Computed values

Q: What does HSE06+D3 give for As15Te2S16Br15 [P1, no. 1] (spin-unpolarized)?
A: The heat of formation is -0.25 eV/atom.

Experiment gives InSb (zincblende, F-43m) a formation enthalpy of -30.5 kJ/mol (300 K).
Task: estimate the r2SCAN+rVV10 result for wurtzite InSb.
Answer: heat of formation -0.19 eV/atom

Task: estimate the DFT (r2SCAN) result for Ru3La2Ge3 [P4/nmm, no. 129].
Answer: heat of formation -0.74 eV/atom

Q: What does DFT (r2SCAN) give for BeMgS2 [I-42d, no. 122]?
A: The heat of formation is -1.39 eV/atom.

Task: estimate the r2SCAN+rVV10 result for Bi2ZnCdCs2 [Ibam, no. 72].
Answer: heat of formation -0.40 eV/atom

Task: estimate the DFT (r2SCAN) result for Bi3Hf11Cs [P-3m1, no. 164].
Answer: heat of formation -0.16 eV/atom

Q: What does DFT-PBEsol give for RuSiAsP [Pnma]?
A: The heat of formation is -0.43 eV/atom.

Task: estimate the DFT (r2SCAN) result for Ta20Si13 [C2/c].
Answer: heat of formation -0.62 eV/atom

Q: What does r2SCAN+D4 give for SiTeS [Pnnn, no. 48]?
A: The heat of formation is -0.39 eV/atom.

Task: estimate the hybrid DFT (HSE06) result for SrCeGd11Cu3O24 [P-1].
Answer: heat of formation -2.88 eV/atom

Q: What does DFT (r2SCAN) give for sulvanite-type Cu3TaS4 [P-43m]?
A: The heat of formation is -0.72 eV/atom.

Q: What does r2SCAN+rVV10 give for CsBa3Cu3P3 [R3m]?
A: The heat of formation is -0.72 eV/atom.

Q: What does r2SCAN+rVV10 give for TiZnN2 [Pm, no. 6]?
A: The heat of formation is -1.06 eV/atom.

Task: estimate the HSEsol result for Sn3O4 [P42/mbc, no. 135].
Answer: heat of formation -1.47 eV/atom

In experiments on As2Te3 (C2/m), the formation enthalpy is -9 kcal/mol, or -0.0781 eV/atom (298 K).
Task: estimate the r2SCAN+rVV10 result for As2Te3 [P-31c].
Answer: heat of formation 0.02 eV/atom

Task: estimate the DFT (r2SCAN) result for Au5Ag [R32, no. 155].
Answer: heat of formation -0.03 eV/atom

As measured, W5Si3 (I4/mcm) has a formation enthalpy of -170 kJ/mol.
Q: What does DFT (r2SCAN) give for W5Si3 [P4/nmm]?
A: The heat of formation is -0.17 eV/atom.

Task: estimate the r2SCAN+rVV10 result for RuRa2H6 [Fm-3m, no. 225].
Answer: heat of formation -0.60 eV/atom

Task: estimate the r2SCAN+rVV10 result for HgGa2SnAsP3 [Cm].
Answer: heat of formation -0.23 eV/atom

Q: What does r2SCAN+rVV10 give for TiSc22GdTe12S24 [Pm, no. 6]?
A: The heat of formation is -1.90 eV/atom.

Q: What does DFT (r2SCAN) give for W14Os3Ir15 [Pm]?
A: The heat of formation is -0.28 eV/atom.

Task: estimate the DFT (r2SCAN) result for Pt5ScGe [P4/mmm, no. 123].
Answer: heat of formation -0.87 eV/atom

Q: What does DFT (r2SCAN) give for SnTa4Hf2Sc4C8 [P2/m, no. 10]?
A: The heat of formation is -0.82 eV/atom.

Q: What does hybrid DFT (HSE06) give for scheelite-type HfGeO4?
A: The heat of formation is -2.68 eV/atom.